DFT results

formula & space group & system & functional & result & lab value \\
\hline
AuAg$_7$InSn intermetallic & Pm & uniaxial strain ∥ [001]: +1.6% & r2SCAN & lattice constant a 5.085 Å; lattice constant b 3.121 Å; lattice constant c 12.05 Å; density 10.36 g/cm³; mean distance to the nearest neighbour 2.891 Å; shortest distance from In to its first shell of neighbours 2.964 Å & - \\
antifluorite Mg$_2$Si & - & - & r2SCAN & lattice constant a 6.328 Å; density 2.010 g/cm³; mean distance to the nearest neighbour 2.740 Å & a = 6.338 Å (antifluorite, 298 K), density = 1.99 g/cm³ (antifluorite) \\